First-principles data

compound	symmetry	method	bulk modulus B [GPa]
Al$_4$PAs$_2$Sb	P$\bar{4}$2m	PET-OMAD-S (machine-learned potential)	66
KMg$_2$BO$_3$Cl$_2$	R32	GGA-PBEsol	30
WRu$_2$In	P4/mmm	GGA-PBEsol	216
BaSrSn	F-43m	PET-OMAD-S (machine-learned potential)	25